Calculated properties

formula	system	functional	remark	energy of the transition state relative to the gas-phase reactant [eV]
CH₃CH₂OH* → CH₃CH₂O* + H* on Ru(0001) with 1.3 1,5-cyclooctadiene molecules per nm² preadsorbed	1.59 nm² cell, cod: 1,5-cyclooctadiene	optB88-vdW//rev-vdW-DF2	the same calculation in rev-vdW-DF2 missed its lab check on clean surfaces' barriers; any barrier to entering the layer is left out	-0.11